First-principles data

We ran DFT-r2SCAN on Os migration by the interstitial mechanism in CoSi2 (Fm-3m) and found that its Bader charge on Os at the saddle point is -1.57 e, its Os magnetic moment at the saddle point is 0.04 Bohr magnetons, its transition-state relaxation volume is 15.0 Å³, its shortest Os–Si separation in the transition-state geometry is 2.29 angstrom and its shortest Os–Co separation in the transition-state geometry is 2.82 angstrom.
When C-doped GaAlAs2 (P-4m2, 1.4×10²¹ cm⁻³, 6.25% of As sites substituted) (ordered alloy supercell, periodic charge-neutral doping, pristine r2SCAN lattice constants, SOC not included) is calculated with TASK on r2SCAN geometries (remark: not checked against measurements), the M_rms·V_cell for dopant scattering of holes (q = 0.78 Å⁻¹, states 0.23 eV from E_v) is 55 eV Å³.
When an O atom (bonded to 1 In and 2 Ga at 1.86 to 2.33 Å) in amorphous In-Ga oxide (In:Ga = 1:1) (defect-free, quenched sample 6) is calculated with DFT-r2SCAN (remark: such values missed their lab check; a learned potential made the glass), the NQCC C_Q for ¹⁷O is 5.10 MHz and the electric field gradient asymmetry parameter is 0.45.
When the aqueous oxidation of the Si-Si bond of SiF-Si at a corner of a ten-atom cage cut from silicon and capped with H, as on a (111) face (a cluster model of silicon) by H2SO5 (3 extra explicit H2O, preassociated etchant at 1 mol/L, concerted oxidation) is calculated with ωB97M-V/C-PCM//B3LYP-D4 (remark: this method missed its lab check), the activation free energy at 25 °C (largest rise from the reactants or any earlier minimum) is 140.5 kJ mol⁻¹ and the log10 of the Eyring rate constant per bond (s⁻¹) at 25 °C and 1 M preassociated etchant is -11.8.
We ran rev-vdW-DF2 on the band of the bend of OH bonded to two La (the highest in wavenumber of 3 such; one mode per cell) at the reacting site before the step O-H* + HfCl4 → O-HfCl3* + HCl on hydroxylated (0001) surface of hexagonal La2O3 with 10.0 OH groups per square nanometer (in-plane cell area of 1.2 nm²) (remark: such values missed their lab check in r2SCAN+rVV10; one of several forms of this termination) and found that its band position (harmonic approximation) is 746 1/cm.
We ran DFT-HSE06 on F on the Te site in zinc blende cadmium(II) telluride (N↑ − N↓ equivalent to 1 μB at q = 0 and 0 μB at q = -1) (remark: one charge is never the lowest (negative U); it has rearranged away from the named sites; such values missed their lab check) and found that its FWHM at 0 K of the luminescence from hole capture by a centre of charge -1 is 0.15 eV.
We ran DD-PBE0 on HSE06 geometries on Al on the Mg site complexed with B on the Mg site in B1 magnesium monoxide (+1 charge state, S = 1/2, symmetry close to Cs) and found that its combined contribution of all aluminum atoms to the net spin magnetisation is 0.00 electrons, its combined contribution of all boron atoms to the net spin magnetisation is 0.68 electrons, its combined contribution of all magnesium atoms to the net spin magnetisation is 0.04 electrons and its combined contribution of all oxygen atoms to the net spin magnetisation is 0.28 electrons.
We ran PBEsol ΔSCF on r2SCAN geometries on Ta on the Hf site complexed with Y on the Hf site in m-hafnium(IV) oxide (charge 0, atom: Y with 7 O at 2.16 to 2.33 Å, part of the defect) (remark: such values missed their lab check, which had only other elements) and found that its Y 3d core-level shift with respect to Y_Hf in the -1 charge state is 0.29 eV.
We ran LAK on r2SCAN geometries on InSb (F-43m) with N replacing 6.25% of the Sb atoms (9.0×10²⁰ cm⁻³) (non-SOC calculation, ordered array of charge-neutral dopants, undoped r2SCAN+rVV10 cell parameters) (remark: not checked against measurements; the doped cell's gap is inverted; the doped cell is a semimetal) and found that its Ω_cell × rms electron–dopant matrix element M_kk′ for k and k′ 0.96 Å⁻¹ apart at 0.72 eV from the band edge is 170 eV Å³.
When the adsorbed product of the step N-SiH2(NHtBu)* + NH2 → N-SiH(NH2)(NHtBu)* + H (earlier: SiH2(NHtBu)2 binds at N-H and loses NHtBu as tBuNH2) on β-Si3N4(0001) with 6.0 NH2 and 6.0 NH per nm² (coverage 0.67 per nm²) is calculated with r2SCAN on r2SCAN+rVV10 geometries (remark: the product may have lower forms), the vacuum level with the adsorbate relative to that of the adsorbate-free surface is 0.12 eV.
We ran PBE0-D3(BJ)/SMD//B3LYP-D4 with no outer waters on the aqueous conversion of [Mg(C2H4NO2)(OH)(H2O)3] (octahedral, singlet, ligand bound by 1 amine N and 1 carboxyl O) to [Mg(C2H4NO2)(OH)(H2O)4] (octahedral, singlet, ligand bound by 1 carboxyl O) (balanced by liquid water; ligand, in any protonation state: glycinate) (remark: not checked against measurements) and found that its ΔG° at 25 °C is 18.0 kJ mol⁻¹.
When F on the O site complexed with F on the O site in theta-aluminum(III) oxide (C2/m) (charge +1, spin 1/2, on the O site with 3 Al at a mean 1.83 Å and the O site with 3 Al at a mean 1.79 Å, about C1 symmetry, nucleus: F with 3 Al at 1.84 to 1.98 Å, part of the defect, 1.9 Å from the atom with the most spin) is calculated with r2SCAN on HSE06 geometries (remark: this charge is never the stable one), the net spin within the atom's Voronoi cell is 0.107 electrons.
We ran LC-ωPBE-D3(BJ)/SMD//B3LYP-D4 on H3PO4-assisted hydrolysis of the Si–O bond in the SiO2 cluster model SiF3-OSi(OSiH3)3 in aqueous solution (3 additional explicit water molecules, 1 M etchant, associative mechanism) (remark: this method missed its lab check; the change with temperature is unreliable) and found that its log10 of the pseudo-first-order Eyring rate constant per bond in s⁻¹ at 80 °C and 1 mol/L etchant is 6.6 and its log10 of the pseudo-first-order Eyring rate constant per bond in s⁻¹ at 160 °C and 1 mol/L etchant is 5.7.
We ran ωB97M-V//ωB97X-D3(BJ) on gaseous Hf(vinyl)(NMe2)3 (name: tris(dimethylamido)(vinyl)hafnium) and found that its N 2p contribution to the hole orbital after ionisation without geometry relaxation is 67 %, its H 1s contribution to the hole orbital after ionisation without geometry relaxation is 17 %, its Hf 5d contribution to the hole orbital after ionisation without geometry relaxation is 7 %, its C 2p contribution to the hole orbital after ionisation without geometry relaxation is 6 % and its RMS radius of the orbital vacated by vertical ionization is 1.7 angstrom.
We ran transition-state theory on RPBE//r2SCAN+rVV10 on the etch step (*O)3SiF + HF(g) → (*O)2SiF2 + *OH (HF breaking the Si-O back bond; biaxially strained by +2%) on α-cristobalite SiO2(101) slab terminated by 4.9 single Si–OH groups per nm² of surface (simulation cell of 1.70 nm²) (remark: r2SCAN+rVV10 missed its lab check on barriers; a higher saddle may lie on the way) and found that its common logarithm of the rate in s⁻¹ per empty site for crossing the barrier from the gas at 1 Torr and 250 °C is -8.4, its common logarithm of the rate in s⁻¹ per empty site for crossing the barrier from the gas at 1 Torr and 600 °C is -4.0, its log₁₀[k(25 °C)/s⁻¹] for reaction from the adsorbed complex is -12.3, its log₁₀[k(250 °C)/s⁻¹] for reaction from the adsorbed complex is -1.6 and its log₁₀[k(600 °C)/s⁻¹] for reaction from the adsorbed complex is 4.1.
We ran HSE06 on r2SCAN geometries on Fe on Al's site at the threading mixed (a+c) dislocation in AlN (P63mc) (Burgers vector 1/3⟨11-23⟩, line along [0001], glide plane (1-100), lowest core structure found, one defect per 10.0 Å of line) (remark: the same calculation in r2SCAN missed its lab check in Si; may not be converged with the cell's size) and found that its segregation energy from the bulk (charge state 0) to the dislocation core (charge state -1), Fermi level at mid-gap, sign chosen so that positive means attraction is 0.96 eV, its binding energy to the dislocation in charge state +1 (positive = attractive) is 2.13 eV, its binding energy to the dislocation in charge state 0 (positive = attractive) is 0.87 eV and its binding energy to the dislocation in charge state -1 (positive = attractive) is 1.52 eV.
When lanthanum impurity atoms dissolved in tungsten hemicarbide (W2C) (P-31m) (Δμ_i ≤ 0 and vacancy E_f ≥ 0 as the only bounds on the rich limits, no limits from other compounds) is calculated with RPBE on r2SCAN geometries (remark: the same calculation in r2SCAN missed its lab check), the W-rich equilibrium activation enthalpy of diffusion via V_W, with its most stable site as the zero of energy is 3.39 eV and the Q (V_W mechanism, equilibrium, C-rich, from the most stable site) is 3.34 eV.
When Al(CH3)I2 on Al/Cu-terminated θ-CuAl2(101) is calculated with r2SCAN+rVV10//rev-vdW-DF2 (remark: the same calculation in rev-vdW-DF2 missed its lab check on binding energies; some starts fell apart, so it may be short-lived), the ΔG_ads (harmonic approximation, 200 °C, 10 Pa) is -0.52 eV, the ΔG_ads (harmonic approximation, 300 °C, 10 Pa) is -0.25 eV and the ΔG_ads (harmonic approximation, 400 °C, 10 Pa) is 0.01 eV.
When I on the C site in tetraboron carbide (B4C) (Cm) (Wyckoff 2a site, 4-fold coordinated by B, mean neighbour distance 1.56 Å) is calculated with DFT-HSE06 (remark: this charge state isn't settled), the distance between I and its nearest neighbor B in the +2 charge state is 2.02 angstrom, the displacement of I from the lattice site in charge state +2 is 0.49 angstrom, the distance between I and its nearest neighbor B in the +1 charge state is 2.03 angstrom, the displacement of I from the lattice site in charge state +1 is 0.51 angstrom, the distance between I and its nearest neighbor B in the -2 charge state is 2.05 angstrom and the displacement of I from the lattice site in charge state -2 is 0.56 angstrom.
We ran RPBE//rev-vdW-DF2 on CH3NCH2/Ni2Al3(10-11) (Al-terminated) (remark: the same calculation in rev-vdW-DF2 missed its lab check) and found that its chemisorption or physisorption energy (negative if bound) is -1.76 eV and its ΔE_form with CH4, NH3 and H2 gases as the energy reference is 1.56 eV.
We ran PBE0-D3(BJ) on r2SCAN+rVV10 geometries on the reaction Ge-Se + CH3OH → Ge-OCH3 + H-Se of one molecule with one Ge-Se bond in amorphous GeSe (at one 2.36 Å bond picked for a low transition state, with the attacked Ge bonded to 4 Se, and the leaving Se to 2 Ge at an angle of 97° to the bond) (remark: not checked against measurements; a learned potential made the glass) and found that its ΔE(free molecule + empty glass → pre-reaction complex) is -0.78 eV.
We ran HSE06+D3(BJ)//r2SCAN+rVV10 on a 2-atom Ta cluster on bare Ge(100), with buckled dimers (p(2×2)) (lowest form found, including any reaction with the surface) (remark: the same calculation in r2SCAN+rVV10 missed its lab check; may include a change of the surface itself; an atom lies within the surface; the lowest form lies wholly beneath the top layer; it reacts with the surface, and a lower structure may well be missing; the program warned about an electronic state) and found that its energy gain per atom on clustering of isolated adatoms (positive if clustering is favourable) is -0.16 eV.
We ran G0W0@ωB97X-D3(BJ)//ωB97X-D3(BJ) on gaseous InBr3(NCMe) (name: (acetonitrile)tribromoindium) (remark: not checked against measurements) and found that its binding energy of the occupied level numbered 8 from the HOMO, degenerate sets counted once is 17.6 eV, its binding energy of the occupied level numbered 9 from the HOMO, degenerate sets counted once is 19.1 eV, its binding energy of the occupied level numbered 10 from the HOMO, degenerate sets counted once is 22.9 eV, its binding energy of the occupied level numbered 11 from the HOMO, degenerate sets counted once is 23.4 eV, its binding energy of the occupied level numbered 12 from the HOMO, degenerate sets counted once is 25.2 eV and its binding energy of the occupied level numbered 13 from the HOMO, degenerate sets counted once is 25.3 eV.
We ran LAK on r2SCAN geometries on an O atom (bonded to 2 In, 1 Ga and 1 Zn; 3.59 Å from the defect) at an O vacancy holding two H (charge +2; as one H on metal and a hydroxyl; the missing O was bonded to 3 In and 1 Zn; nearest metals In at 2.1 Å, In at 2.2 Å, Zn at 2.7 Å, In at 2.7 Å and Zn at 2.9 Å) in In-Ga-Zn oxide (amorphous, 3:1:1 metal atomic ratio) (remark: such values missed their lab check; a learned potential made the glass) and found that its NQCC C_Q for ¹⁷O is 1.93 MHz.
When an O atom (neighbours Ga at 1.82 Å (which has 4 O), Ga at 1.91 Å (4 O), Zn at 1.99 Å (4 O); 3.55 Å from the defect) at interstitial H (charge -1; as H on metal; nearest metals Ga at 1.7 Å, In at 1.9 Å, Zn at 2.8 Å, Zn at 2.9 Å and Zn at 3.2 Å) in In-Ga-Zn oxide (amorphous, 1:1:2 metal atomic ratio) is calculated with HSE06 on r2SCAN geometries (remark: such values missed their lab check; a learned potential made the glass; usually not the lowest form at this charge), the NQCC C_Q for ¹⁷O is 4.83 MHz and the electric field gradient asymmetry parameter is 0.56.
When the H3PO4-assisted Si(NH2)2F-NHSiH3 + H2O reaction (aqueous Si–N cleavage, silicon nitride cluster model) (3 additional explicit water molecules, 1 M etchant, associative mechanism) is calculated with LC-ωPBE-D3(BJ)/SMD//B3LYP-D4 (remark: this method missed its lab check; the change with temperature is unreliable; probably overstates the barrier, as another protonated group would leave first; another of the molecules may react from a side branch more easily; ωB97M-V's Si-N barriers are far below those from measured etch rates), the log10 of the pseudo-first-order Eyring rate constant per bond in s⁻¹ at 80 °C and 1 mol/L etchant is 3.0 and the log10 of the pseudo-first-order Eyring rate constant per bond in s⁻¹ at 160 °C and 1 mol/L etchant is 4.8.
We ran r2SCAN-D4/SMD//B3LYP-D4 on the aqueous cleavage of the Si-N bond of Si(NH2)2F-N(SiH3)2 (a cluster model of silicon nitride) by HO2⁻ (keeping its O-O bond) (3 further explicit waters, etchant at 1 mol/L, associative path) (remark: this method missed its lab check) and found that its Gibbs free energy change for forming the third intermediate (adduct) from the isolated reactants at 25 °C is -45.4 kJ mol⁻¹, its free energy of the H-transfer transition state TS4 relative to the isolated reactants at 25 °C is -26.9 kJ mol⁻¹, its G_rel of the 4th intermediate (adduct, 25 °C, separated reactants as reference) is -21.1 kJ mol⁻¹, its relative Gibbs free energy of TS5 vs. separated reactants (Si–N cleavage with H transfer, 25 °C) is 27.6 kJ mol⁻¹ and its G_rel of the product complex (25 °C, reference: infinitely separated reactants) is -40.0 kJ mol⁻¹.
When a vacancy on the Zr sublattice in zircon (ZrSiO4) (N↑ − N↓ equivalent to 1 μB at q = +1 and 0 μB at q = 0) is calculated with HISS (remark: such values missed their lab check), the vertical photoluminescence energy for electron capture at charge +1 is 3.98 eV, the vertical optical ionization energy, electron to the conduction band, initial charge state 0 is 7.29 eV, the vertical photoluminescence energy for hole capture at charge 0 is 0.12 eV and the vertical photoionization energy for hole emission from charge state +1 is 3.43 eV.
We ran RPBE//rev-vdW-DF2 on the reaction HCOOH* → HCOO* + H* on Mo(321) precovered with 2.4 (Cp) per nm² (1.67 nm² cell) (remark: the layer has a lower arrangement that the search missed; any barrier to entering the layer is left out) and found that its transition-state energy referenced to the vapour-phase reactant is -0.03 eV.
When the reaction MoF* → Mo* + F* on Si-terminated Mo3Si(110) precovered with 5.9 F per nm² (1.35 nm² cell) is calculated with r2SCAN+rVV10//rev-vdW-DF2 (remark: the same calculation in rev-vdW-DF2 missed its lab check on clean surfaces' barriers; the layer rearranges into a higher form than its reference, and a lower one may exist; the barrier may be too high, as the path starts above the reactants' lowest state), the forward barrier E_a,fwd, referenced to the adsorbed reactant is 1.03 eV.
We ran one-shot HSE06 on r2SCAN+rVV10 orbitals and geometries on a free-standing (101) film of 6 cation layers cut from tetragonal (P42/nmc) ZrO2 (indexed on a 3.6 × 3.6 × 5.2 Å cell, bare, doped with 1 Hf for Zr per 45 Å² cell, dopants in the second cation layer) (remark: the same calculation in r2SCAN+rVV10 missed its lab check) and found that its segregation energy from the film's middle (negative if favorable) is -0.009 eV per Hf.
We ran G0W0@ωB97X-D3(BJ)//ωB97X-D3(BJ) on gaseous Ru(dmpd)2 (name: bis(2,4-dimethylpentadienyl)ruthenium) (remark: not checked against measurements) and found that its binding energy of the occupied level numbered 7 from the HOMO, degenerate sets counted once is 9.8 eV, its binding energy of the occupied level numbered 8 from the HOMO, degenerate sets counted once is 10.7 eV, its binding energy of the occupied level numbered 9 from the HOMO, degenerate sets counted once is 11.6 eV, its binding energy of the occupied level numbered 10 from the HOMO, degenerate sets counted once is 11.9 eV, its binding energy of the occupied level numbered 11 from the HOMO, degenerate sets counted once is 12.7 eV and its binding energy of the occupied level numbered 12 from the HOMO, degenerate sets counted once is 13.1 eV.